Simulation summary

At the r2SCAN+rVV10 with HSE06 band edges level, P63/mmc LiNbO2(0001) on P63/m Ba4Ta2O9(0001) shows a valence band offset (LiNbO2 relative to Ba4Ta2O9) of 3.27 eV and a conduction band offset (LiNbO2 relative to Ba4Ta2O9) of 0.03 eV.
According to r2SCAN+rVV10 with HSE06 band edges, a film of cubic CdSe(110) on orthorhombic Au2O3(010) has a valence band offset (CdSe relative to Au2O3) of 0.57 eV and a conduction band offset (CdSe relative to Au2O3) of -0.54 eV.
At the r2SCAN+rVV10 with HSE06 band edges level, a film of hexagonal BeO(10-10) on cubic RbI(100) shows a valence band offset (BeO relative to RbI) of -2.43 eV and a conduction band offset (BeO relative to RbI) of 2.56 eV.
According to r2SCAN+rVV10 with HSE06 band edges, R-3 CaSnO3(0001) on P42/mnm TiO2(101) has a valence band offset (CaSnO3 relative to TiO2) of 1.72 eV and a conduction band offset (CaSnO3 relative to TiO2) of 3.15 eV.
At the r2SCAN+rVV10 with dielectric-dependent hybrid r2SCAN band edges level, F-43m SiGe(110) on I-42d CuInS2(110) (remark: not checked against measurements) shows a valence band offset (SiGe relative to CuInS2) of 0.81 eV and a conduction band offset (SiGe relative to CuInS2) of 0.67 eV.
At the r2SCAN+rVV10 with HSE06 band edges level, Fm-3m K2S(110) on P42/nmc HfO2(100) shows a valence band offset (K2S relative to HfO2) of 1.53 eV and a conduction band offset (K2S relative to HfO2) of -1.42 eV.
At the r2SCAN+rVV10 with HSE06 band edges level, a film of tetragonal AgLaOS(001) on tetragonal NaMgAs(001) shows a valence band offset (AgLaOS relative to NaMgAs) of -0.18 eV and a conduction band offset (AgLaOS relative to NaMgAs) of 0.45 eV.
At the r2SCAN+rVV10 with HSE06 band edges level, a film of cubic Ba2MgWO6(110) on cubic InSb(110) shows a valence band offset (Ba2MgWO6 relative to InSb) of -3.29 eV and a conduction band offset (Ba2MgWO6 relative to InSb) of 0.91 eV.
At the r2SCAN+rVV10 with HSE06 band edges level, F-43m ZnS(110) on I4/mmm Bi2O2Se(103) shows a valence band offset (ZnS relative to Bi2O2Se) of -0.56 eV.
According to r2SCAN+rVV10 with HSE06 band edges, a film of anti-K2NiF4-type Ca4P2O(001) on rhombohedral Ga3PO7(11-20) has a valence band offset (Ca4P2O relative to Ga3PO7) of 4.10 eV and a conduction band offset (Ca4P2O relative to Ga3PO7) of 0.67 eV.
At the r2SCAN+rVV10 with HSE06 band edges level, P42/nmc ZrO2(101) on R3m Sb2TeSe2(0001) shows a valence band offset (ZrO2 relative to Sb2TeSe2) of -3.32 eV and a conduction band offset (ZrO2 relative to Sb2TeSe2) of 1.86 eV.
At the r2SCAN+rVV10 with HSE06 band edges level, a film of rhombohedral RbLuS2(0001) on orthorhombic SrZnO2(001) shows a valence band offset (RbLuS2 relative to SrZnO2) of 3.30 eV and a conduction band offset (RbLuS2 relative to SrZnO2) of 2.68 eV.